a free-standing HfO₂ slab (parent phase: polar orthorhombic Pca21, orientation: (100), cation layers: 8) (polar axis ∥ c, surface O-to-F exchange (2 F per O) at a coverage of 2 exchanged O per 25 Å² on each face) was studied in HSE06 on r2SCAN+rVV10 geometries (remark: not checked against measurements; the k-mesh can miss a band edge), where its Eea relative to the bulk conduction-band edge (mean of both sides) equals 4.19 eV.
Within r2SCAN+rVV10, a free-standing ZrO₂ slab (parent phase: polar orthorhombic Pca21, orientation: (101), cation layers: 8) (polarization along c, NH₃ adsorbed on both sides, 1 per side per 37 Å² surface cell) (remark: not checked against measurements; it may have no barrier to the lower form; sensitive to the arrangement of H; only metastable; the k-mesh can miss a band edge) is found to have an Eea relative to the bulk conduction-band edge (positively polarised face) of 1.72 eV and an Eea relative to the bulk conduction-band edge (negatively polarised face) of 3.00 eV.
Within HSE06 on r2SCAN+rVV10 geometries, a freestanding Hf₀.₅Zr₀.₅O₂ membrane with (001) faces and 5 cation layers, derived from the tetragonal P42/nmc polymorph (Miller indices referred to a 3.6 × 3.6 × 5.2 Å cell, alternating Hf and Zr planes, clean surface) (remark: not checked against measurements; the k-mesh can miss a band edge) is found to have an Eea relative to the bulk conduction-band edge (mean of both sides) of 2.98 eV.